DFT results

Calculations on Ca9Sn3O (space group P4/mmm) with DFT-r2SCAN yield a magnetic moment of 0.0 μB/atom. With r2SCAN+rVV10, we obtain for VMoS4F (space group P-1) a magnetic moment of 0.0 μB/atom. With r2SCAN+U, we obtain for Mg4VO5 (space group I4/m, No. 87) a magnetic moment of 0.0 μB/atom. Calculations on Co6Ir (space group R-3m) with DFT-r2SCAN yield a magnetic moment of 1.7 μB/atom.